Computed values

Rb₂NaGaSb₂ (Ibam)
functional: r2SCAN+rVV10
effective mass of electrons: 1.00 m_e

CsLiZnCl₄ (P2₁/m)
functional: r2SCAN+rVV10
effective mass of electrons: 0.48 m_e

CuPdBr₆ (C2/m)
functional: r2SCAN+rVV10
effective mass of electrons: 1.50 m_e

NaW₂O₅(AsO₄) (P2₁2₁2₁)
functional: DFT-r2SCAN
effective mass of electrons: 1.60 m_e

C₁₀H₁₃ClN₂O₃S (P2₁)
functional: r2SCAN+rVV10
effective mass of electrons: 5.70 m_e

LiPuCl₆ (P3̄1m)
functional: r2SCAN+rVV10
effective mass of electrons: 18.00 m_e

C₆H₁₈SSi₂ (C2/c)
functional: r2SCAN+rVV10
effective mass of electrons: 0.57 m_e

Li2Sr6Cr2ON8 (P-1)
functional: DFT-r2SCAN
effective mass of electrons: 2.00 m_e